Calculated properties

When TiZn3 [No. 194] (same cell size and shape as ZrZn3) is calculated with DFT-PBEsol, the resistivity from phonons at 300 K (in the basal plane) is 50.24 μΩ cm, the resistivity from phonons at 300 K (along c) is 56.30 μΩ cm, the electron-phonon coupling constant λ is 0.585 and the electrons' mean free path at 300 K is 3.432 nm.
When Au [No. 225] (ε_biax = +3% in the (111) plane) is calculated with DFT-PBEsol, the resistivity from phonons at 300 K (in the basal plane) is 2.845 μΩ cm, the resistivity from phonons at 300 K (along c) is 2.446 μΩ cm, the electron-phonon coupling constant λ is 0.192 and the electrons' mean free path at 300 K is 32.75 nm. Experiment gives unstrained Au (Fm-3m) a resistivity of 2.3 μΩ cm (bonding wire) and an electron–phonon coupling constant of 0.13 (femtosecond pump-probe reflectivity). Experiment gives unstrained Au (fcc, Fm-3m) a resistivity of 2.22 μΩ cm.
When MgLaCu2Ge2 [P-3m1] is calculated with DFT-r2SCAN, the resistivity from phonons at 300 K (in the basal plane) is 22.87 μΩ cm, the resistivity from phonons at 300 K (along c) is 22.63 μΩ cm, the electron-phonon coupling constant λ is 0.360 and the electrons' mean free path at 300 K is 8.002 nm.
We ran DFT-r2SCAN on YZr3 [P63/mmc] and found that its resistivity from phonons at 300 K (in the basal plane) is 43.89 μΩ cm, its resistivity from phonons at 300 K (along c) is 67.64 μΩ cm, its electron-phonon coupling constant λ is 0.420 and its electrons' mean free path at 300 K is 5.274 nm.
When CSc2Sn [No. 166] is calculated with DFT-r2SCAN, the resistivity from phonons at 300 K (in the basal plane) is 22.69 μΩ cm, the resistivity from phonons at 300 K (along c) is 109.9 μΩ cm, the electron-phonon coupling constant λ is 0.408 and the electrons' mean free path at 300 K is 6.175 nm.
We ran DFT-PBEsol on CuSbSr [No. 187] (same cell size and shape as SrPtSb) (remark: doubtful) and found that its resistivity from phonons at 300 K (in the basal plane) is 49.72 μΩ cm, its resistivity from phonons at 300 K (along c) is 80.70 μΩ cm, its electron-phonon coupling constant λ is 0.144 and its electrons' mean free path at 300 K is 12.57 nm.
When Au2Ni3Sn2 [No. 166] is calculated with DFT-r2SCAN, the resistivity from phonons at 300 K (in the basal plane) is 10.94 μΩ cm, the resistivity from phonons at 300 K (along c) is 19.63 μΩ cm, the electron-phonon coupling constant λ is 0.332 and the electrons' mean free path at 300 K is 8.396 nm.
When Ta3In [P4/mmm] is calculated with DFT-r2SCAN, the resistivity from phonons at 300 K (in the basal plane) is 23.23 μΩ cm, the resistivity from phonons at 300 K (along c) is 45.05 μΩ cm, the electron-phonon coupling constant λ is 0.341 and the electrons' mean free path at 300 K is 6.351 nm.
We ran DFT-PBEsol on Cu2Rh [No. 139] and found that its resistivity from phonons at 300 K (in the basal plane) is 9.070 μΩ cm, its resistivity from phonons at 300 K (along c) is 16.20 μΩ cm, its electron-phonon coupling constant λ is 0.250 and its electrons' mean free path at 300 K is 7.597 nm.
When Ni2Si2Zr [No. 139] is calculated with DFT-r2SCAN, the resistivity from phonons at 300 K (in the basal plane) is 16.12 μΩ cm, the resistivity from phonons at 300 K (along c) is 8.730 μΩ cm, the electron-phonon coupling constant λ is 0.299 and the electrons' mean free path at 300 K is 8.451 nm.
When AgCa2Pt3 [No. 166] (same cell size and shape as Ca2Pt3Cu) is calculated with DFT-r2SCAN, the resistivity from phonons at 300 K (in the basal plane) is 19.97 μΩ cm, the resistivity from phonons at 300 K (along c) is 21.55 μΩ cm, the electron-phonon coupling constant λ is 0.336 and the electrons' mean free path at 300 K is 7.785 nm.
We ran DFT-r2SCAN on Ta4Ti3W2 [No. 164] and found that its resistivity from phonons at 300 K (in the basal plane) is 45.63 μΩ cm, its resistivity from phonons at 300 K (along c) is 54.16 μΩ cm, its electron-phonon coupling constant λ is 0.954 and its electrons' mean free path at 300 K is 1.850 nm.
We ran DFT-r2SCAN on SrRhZn [P4/nmm] and found that its resistivity from phonons at 300 K (in the basal plane) is 12.80 μΩ cm, its resistivity from phonons at 300 K (along c) is 66.11 μΩ cm, its electron-phonon coupling constant λ is 0.322 and its electrons' mean free path at 300 K is 9.817 nm.
We ran DFT-r2SCAN on Mo4ZnAlC2 [P-6m2] and found that its resistivity from phonons at 300 K (in the basal plane) is 13.85 μΩ cm, its resistivity from phonons at 300 K (along c) is 65.51 μΩ cm, its electron-phonon coupling constant λ is 0.373 and its electrons' mean free path at 300 K is 6.768 nm.
We ran DFT-r2SCAN on Zn4CuSi [P4/mmm] and found that its resistivity from phonons at 300 K (in the basal plane) is 7.461 μΩ cm, its resistivity from phonons at 300 K (along c) is 8.318 μΩ cm, its electron-phonon coupling constant λ is 0.394 and its electrons' mean free path at 300 K is 15.03 nm.
We ran DFT-PBEsol on ZrNi4Ag [F-43m] (+2.4% biaxial strain in the (001) plane, other dimensions held) and found that its resistivity from phonons at 300 K (in the basal plane) is 15.41 μΩ cm, its resistivity from phonons at 300 K (along c) is 14.77 μΩ cm, its electron-phonon coupling constant λ is 0.146 and its electrons' mean free path at 300 K is 8.712 nm.
We ran DFT-r2SCAN on AgNi2Sn [No. 194] (same cell size and shape as Ni2InSn) and found that its resistivity from phonons at 300 K (in the basal plane) is 11.66 μΩ cm, its resistivity from phonons at 300 K (along c) is 20.93 μΩ cm, its electron-phonon coupling constant λ is 0.399 and its electrons' mean free path at 300 K is 6.898 nm.
We ran DFT-r2SCAN on InSiSrZn2 [No. 107] and found that its resistivity from phonons at 300 K (in the basal plane) is 14.20 μΩ cm, its resistivity from phonons at 300 K (along c) is 44.39 μΩ cm, its electron-phonon coupling constant λ is 0.324 and its electrons' mean free path at 300 K is 12.79 nm.
We ran DFT-r2SCAN on ZrZn2Si [P4/mmm] (on the lattice of TiZn2Si) and found that its resistivity from phonons at 300 K (in the basal plane) is 5.429 μΩ cm, its resistivity from phonons at 300 K (along c) is 9.001 μΩ cm, its electron-phonon coupling constant λ is 0.202 and its electrons' mean free path at 300 K is 22.36 nm.
We ran DFT-r2SCAN on Al3IrNiRu [No. 99] and found that its resistivity from phonons at 300 K (in the basal plane) is 7.465 μΩ cm, its resistivity from phonons at 300 K (along c) is 8.074 μΩ cm, its electron-phonon coupling constant λ is 0.165 and its electrons' mean free path at 300 K is 26.17 nm.
We ran DFT-r2SCAN on TiNi4Al5 [P4/mmm] and found that its resistivity from phonons at 300 K (in the basal plane) is 11.54 μΩ cm, its resistivity from phonons at 300 K (along c) is 17.07 μΩ cm, its electron-phonon coupling constant λ is 0.275 and its electrons' mean free path at 300 K is 10.33 nm.
When AlCuNi4P [No. 123] (same cell size and shape as PdNi4AlP) is calculated with DFT-PBEsol, the resistivity from phonons at 300 K (in the basal plane) is 11.52 μΩ cm, the resistivity from phonons at 300 K (along c) is 6.635 μΩ cm, the electron-phonon coupling constant λ is 0.191 and the electrons' mean free path at 300 K is 14.07 nm.
We ran DFT-PBEsol on CaPdAgGa [R3m] (on the lattice of CaPdCuGa) and found that its resistivity from phonons at 300 K (in the basal plane) is 20.04 μΩ cm, its resistivity from phonons at 300 K (along c) is 81.74 μΩ cm, its electron-phonon coupling constant λ is 1.023 and its electrons' mean free path at 300 K is 3.806 nm.
We ran DFT-r2SCAN on Al2CuPt3Y2 [No. 156] and found that its resistivity from phonons at 300 K (in the basal plane) is 18.46 μΩ cm, its resistivity from phonons at 300 K (along c) is 56.59 μΩ cm, its electron-phonon coupling constant λ is 0.434 and its electrons' mean free path at 300 K is 6.542 nm.